Computed values

We ran ωB97M-V/SMD//B3LYP-D4 on the aqueous reaction Si(NH2)3-NH2 + HF2⁻ (Si–N scission, SiN_x cluster model) (3 further explicit waters, etchant at 1 mol/L, associative path) (remark: this method missed its lab check) and found that its E_el(reactant complex) − E_el(separated reactants) is -54.2 kJ/mol, its electronic energy of the first transition state (Si-F bond formation) relative to the separated reactants is -40.7 kJ/mol, its electronic energy ΔE of the first intermediate (an adduct) with the separated reactants as zero is -104.7 kJ/mol, its electronic energy of the addition intermediate Int2 relative to the separated-reactant asymptote is -106.0 kJ/mol, its TS2 electronic energy (Si-N bond breaks, vs. free reactants) is -75.9 kJ/mol and its electronic energy of the exit-channel complex relative to the separated-reactant asymptote is -144.8 kJ/mol.